Within r2SCAN, the (10-2) surface of Na2SnSe2 in P2/c is found to have a surface energy of 0.18 J/m2.

the Hg2CdZn2Be3Te8 (102) surface in P-4 was studied in r2SCAN+rVV10, where its surface energy equals 0.41 J/m2.

Within r2SCAN, the (10-10) surface of Hf10Ge7 in P-31m is found to have a surface energy of 1.84 J/m2.

Within r2SCAN, the FeCo4Al (310) surface in C2/m is found to have a surface energy of 2.32 J/m2.

the LaNi4Si (221) surface in Cmmm (spin-paired calculation) was studied in r2SCAN, where its surface energy equals 1.72 J/m2.

the strontium carbodiimide (101) surface in I4/mcm was studied in r2SCAN, where its surface energy equals 0.75 J/m2.

the Cd2Al2C (01-18) surface in R-3m was studied in r2SCAN, where its surface energy equals 0.84 J/m2.

The (110) surface of Rb2PtI6 in Fm-3m was studied in r2SCAN, where its surface energy equals 0.10 J/m2.

Within r2SCAN, the aluminium oxide (111) surface in C2/c is found to have a surface energy of 1.34 J/m2. Experiment gives Al2O3 (phase not stated) a mean surface energy of 0.905 J/m² (face).

Within r2SCAN, the Na3Be2ZnP3 (10-12) surface in P-62m is found to have a surface energy of 0.72 J/m2.

Within r2SCAN+rVV10, the GaAsO3 (110) surface in C2/c (remark: may be polar) is found to have a surface energy of 0.85 J/m2.

Within r2SCAN, the ScTi2Mo2Tc2 (11-23) surface in R-3m is found to have a surface energy of 2.55 J/m2.

Within r2SCAN, the Ta3C2N (10-12) surface in P63/mmc is found to have a surface energy of 2.61 J/m2.

Within r2SCAN, the (10-10) surface of Ti3N2S in P63/mmc is found to have a surface energy of 1.52 J/m2.

Within r2SCAN, the (10-12) surface of LaNi4B in P6/mmm (no spin) is found to have a surface energy of 1.75 J/m2.

Within r2SCAN, the (010) surface of Th2TaVN6 in P21/c is found to have a surface energy of 1.31 J/m2.